PbSnSSe (Cm, no. 8), Te_Se center (next to 2 Pb and 3 Sn), 1 out of 6 by rVV10 → substitution energy 0.54 eV
ordered HgS0.25Se0.75 (Pmm2, no. 25), P_Se center (site 1 of 2), 1 out of 12 by PBEsol → substitution energy 1.05 eV
CrCoP (001) (Pnma, no. 62), film thickness 9.9 Å by PBEsol → work function 4.40 eV
SiBiTe3, neutral Te vacancy in a sheet, 30-atom cell by HSE06 → computed widest gap near the Fermi level 1.485 eV, computed gap between filled and empty levels 1.485 eV